First-principles data

## As3 Co1 Mo2 (Pnma)
DFT-r2SCAN results
enthalpy of formation: -0.22 eV atom⁻¹

## LaTa3Se6 (P63/mcm)
r2SCAN+rVV10 results
enthalpy of formation: -1.25 eV atom⁻¹

## Li1 Mg1 O4 V1 (Cmcm)
r2SCAN+rVV10 results
enthalpy of formation: -2.77 eV atom⁻¹

## Ru1 Sb1 Te1 (Pnma)
DFT-r2SCAN results
enthalpy of formation: -0.17 eV atom⁻¹

## CsTa14W20Sb4 (P4/mmm)
DFT-r2SCAN results
enthalpy of formation: -0.10 eV atom⁻¹

## Al4 Co5 Si1 (P4/mmm)
DFT-r2SCAN results
enthalpy of formation: -0.52 eV atom⁻¹

## F1 Ga1 H2 O2 (P1̄)
vdW-DF3-opt2 results
enthalpy of formation: -1.72 eV atom⁻¹

## Mg2NiPt (Fm-3m)
DFT-r2SCAN results
enthalpy of formation: -0.53 eV atom⁻¹

## ordered In₀.₇₅Ga₀.₂₅N (P6₃mc)
HSE06+D3 results
enthalpy of formation: -0.16 eV atom⁻¹

## SnS2 (Pnma)
r2SCAN+rVV10 results
enthalpy of formation: -0.45 eV atom⁻¹
expt.: SnS2 (berndtite, P-3m1): formation enthalpy -149.8 kJ/mol (298 K)

## Ti3ZnGa8 (P4/mmm)
DFT-r2SCAN results
enthalpy of formation: -0.36 eV atom⁻¹

## Ca9 O12 Sc2 (Cmcm)
DFT-HSE06 results
enthalpy of formation: -3.12 eV atom⁻¹

## Be3 Ca2 F12 O4 S1 Sr2 (P4̄m2)
r2SCAN+rVV10 results
enthalpy of formation: -3.55 eV atom⁻¹

## Mo3 Os1 Pt2 (Pmma)
DFT-r2SCAN results
enthalpy of formation: -0.27 eV atom⁻¹

## B8 Hf5 Hg2 (P3̄m1)
DFT-r2SCAN results
enthalpy of formation: -0.87 eV atom⁻¹

## Ag12Hg6PdGe5S24 (P1)
r2SCANh results
enthalpy of formation: -0.27 eV atom⁻¹

## Pt3Te7 (P-3)
r2SCAN+rVV10 results
enthalpy of formation: -0.35 eV atom⁻¹

## I1 O7 Se1 Tl1 (P2₁)
r2SCAN+rVV10 results
enthalpy of formation: -0.60 eV atom⁻¹

## B1 Bi2 Hf2 (P3̄m1)
DFT-r2SCAN results
enthalpy of formation: -0.46 eV atom⁻¹

## Ir1 Ru4 Si5 (R3̄m)
DFT-r2SCAN results
enthalpy of formation: -0.57 eV atom⁻¹

## Ce1 Ni2 O4 (P4/nmm)
r2SCAN+U results
enthalpy of formation: -2.20 eV atom⁻¹

## La2HfN2S2 (I41/acd)
DFT-r2SCAN results
enthalpy of formation: -2.20 eV atom⁻¹

## Mg1 N4 Re1 Sc1 (Pnma)
DFT-r2SCAN results
enthalpy of formation: -0.97 eV atom⁻¹

## Bi9 O16 V1 (P4/n)
DFT-r2SCAN results
enthalpy of formation: -1.48 eV atom⁻¹